DFT results

Formula	Functional	Remark	Formation energy [eV]
HfO2 with a four-coordinated vacancy next to titanium under Δμ(O) = −4 eV conditions	VASP (HSE06 single points, Freysoldt)	Fermi level 2 eV below the conduction edge	2.48